DFT results

HfTi2SiO8 in Cmm2, (010) slab, film 9.7 angstroms in thickness / r2SCAN+D3(BJ) / E_vac − E_VBM: 7.24 eV